Calculated properties

According to r²SCAN+rVV10//rev-vdW-DF2, the formation of adsorbed 1,3-cyclohexadiene and H* from cyclo[CH2CH2CH2CHCHCH]* on Ru(10-15) (chd: 1,3-cyclohexadiene) (remark: the same calculation in rev-vdW-DF2 missed its lab check) has an activation barrier from the adsorbed reactant of 0.16 eV.
According to r²SCAN+rVV10//rev-vdW-DF2, HCl* + * → Cl* + H* on Al/Ir-terminated IrAl(110), with * a surface site (remark: the same calculation in rev-vdW-DF2 missed its lab check; the saddle is mainly another motion than the bond's breaking) has an activation barrier from the adsorbed reactant of 0.01 eV and an energy of the transition state relative to the gas-phase reactant of -0.27 eV.
At the RPBE//rev-vdW-DF2 level, the elementary step Al(CH3O)Cl* + * → Al(CH3O)* + Cl* on Al3Ta(110) with Al termination (remark: the top lies below the separated reactants or products) shows an activation barrier from the adsorbed reactant of 0.81 eV.
According to r²SCAN+rVV10//rev-vdW-DF2, the reaction cyclo[CH(SiH2)CHCHCHCH]* → (Cp)* + SiH2* on Si-terminated TaSi2(10-12) (remark: the same calculation in rev-vdW-DF2 missed its lab check) has an activation barrier from the adsorbed reactant of 1.12 eV.
According to RPBE//rev-vdW-DF2, the reaction W(N(CH3)2)* → W* + N(CH3)2* on Si-terminated tetragonal WSi2(112) (remark: the saddle has no imaginary mode on a rigid slab; the barrier may be too low, as DFT didn't follow the whole path) has an activation barrier from the adsorbed reactant of 1.57 eV.
At the optB88-vdW//rev-vdW-DF2 level, the reaction Al(Me-amd)(CH3)2* → Al(CH3)2* + Me-amd* on Rh(111) (Me-amd: N,N'-dimethylacetamidinate) (remark: the same calculation in rev-vdW-DF2 missed its lab check) shows an activation barrier from the adsorbed reactant of 0.34 eV and an energy of the transition state relative to the gas-phase reactant of -2.14 eV.
At the rev-vdW-DF2 level, the reaction cyclo[C(CH2CH3)(SiH2)CHCHCHCH]* → (EtCp)* + SiH2* on Ni/Si-terminated NiSi(010) (axes b < a < c) (remark: this method missed its lab check) shows an activation barrier from the adsorbed reactant of 0.77 eV.
At the rev-vdW-DF2 level, the reaction Mo((CH3)3CN)2(N(CH3)2)2(NH3)* → Mo((CH3)3CN)2(N(CH3)2)(NH3)* + N(CH3)2* on Mo/N-terminated β-Mo2N(001) (remark: this method missed its lab check; the program warned about an electronic state) shows an activation barrier from the adsorbed reactant of 0.79 eV.
According to rev-vdW-DF2, PH* dissociation to H* and P* on the Si-terminated Mo3Si(110) surface (remark: this method missed its lab check) has an activation barrier from the adsorbed reactant of 0.19 eV.
At the r²SCAN+rVV10//rev-vdW-DF2 level, the reaction Ir(cod)(Cp)* → Ir(cyclo[CCH2CH2CHCHCH2CH2CH])(Cp)* + H* on Ir(211) (cod: 1,5-cyclooctadiene) (remark: the same calculation in rev-vdW-DF2 missed its lab check) shows an activation barrier from the adsorbed reactant of 0.30 eV and an energy of the transition state relative to the gas-phase reactant of -2.32 eV.
At the RPBE//rev-vdW-DF2 level, Mo(PF2)_ads → Mo_ads + PF2_ads on molybdenum (110) (remark: the saddle has no imaginary mode on a rigid slab) shows an activation barrier from the adsorbed reactant of 0.22 eV.
At the r²SCAN+rVV10//rev-vdW-DF2 level, the dissociation of CH3C(CH2)(CH3)N* into CH3C(CH)(CH3)N* and H* on Si-terminated hexagonal MoSi2(10-11) (remark: the same calculation in rev-vdW-DF2 missed its lab check) shows an activation barrier from the adsorbed reactant of 1.09 eV.
At the rev-vdW-DF2 level, the reaction PH2* → PH* + H* on Si-terminated NiSi2(111) (remark: this method missed its lab check) shows an activation barrier from the adsorbed reactant of 0.76 eV.
According to optB88-vdW//rev-vdW-DF2, the reaction CH3CHCH2* → CH3CHCH* + H* on Cu(111) (remark: the same calculation in rev-vdW-DF2 missed its lab check) has an activation barrier from the adsorbed reactant of 1.44 eV and an energy of the transition state relative to the gas-phase reactant of 0.97 eV.
According to rev-vdW-DF2, the reaction CH3NH* → CH2NH* + H* on Si-terminated MnP-type RhSi(011) (axes b < a < c) (remark: this method missed its lab check) has an activation barrier from the adsorbed reactant of 0.89 eV.
At the optB88-vdW//rev-vdW-DF2 level, the reaction Ti(CH3)* → Ti(CH2)* + H* on N/Ti-terminated TiN(100) (remark: the same calculation in rev-vdW-DF2 missed its lab check; the program warned about an electronic state; the barrier may be too low, as DFT didn't follow the whole path; the top lies below the separated reactants or products) shows an activation barrier from the adsorbed reactant of 0.62 eV.